Calculated properties

r²SCAN+SOC run on TiRu2NiAl2 in P4mm, no. 99, gallium on the aluminum site (Ga_Al) (next to 5 Al, 4 Ni, 4 Ru and 1 Ti), 1 in 8 finished: average DOS within approximately ±0.4 eV of the Fermi level = 0.382 states/eV per atom
HSE06+D3(BJ) run on Mo3VS6Se2 in P3m1, no. 156, neutral sulfur on the selenium site (S_Se) (site 1 of 2), 36-atom cell finished: average DOS within approximately ±0.4 eV of the Fermi level = 0.054 states/eV per atom, spin polarization P close to the Fermi level = 23.84 %, net spin magnetization integrated over the cell = 3.094 μ_B, largest single-site spin moment (m_max) = 1.124 μ_B
HSE06 run on Nb2CuSn in P4/mmm, neutral Sn vacancy, 32-atom cell finished: average DOS within approximately ±0.4 eV of the Fermi level = 0.426 states/eV per atom
PBEsol run on Sc4As3Se in Cmmm, neutral As vacancy (site 2 of 2), 32-atom cell finished: average DOS within approximately ±0.4 eV of the Fermi level = 0.331 states/eV per atom
PBEsol run on Ga4AlN4P in Imm2, no. 44, neutral vacancy on the phosphorus sublattice (V_P), 50-atom cell finished: average DOS within approximately ±0.4 eV of the Fermi level = 0.115 states/eV per atom
r2SCAN run on purple plague (AuAl2), cadmium on the aluminum site (Cd_Al), 1 in 16 finished: average DOS within approximately ±0.4 eV of the Fermi level = 0.292 states/eV per atom
HSE06 run on WMo2VSe8 in Pmm2, no. 25, neutral vacancy on the selenium sublattice (v_Se) (next to 1 Mo and 2 V), 24-atom cell finished: average DOS within approximately ±0.4 eV of the Fermi level = 0.093 states/eV per atom, spin polarization P close to the Fermi level = -8.83 %, net spin magnetization integrated over the cell = 2 μ_B, largest single-site spin moment (m_max) = 1.643 μ_B
r²SCAN+SOC run on Ba2Cu6P3 in P-62m, no. 189 finished: average DOS within approximately ±0.4 eV of the Fermi level = 0.226 states/eV per atom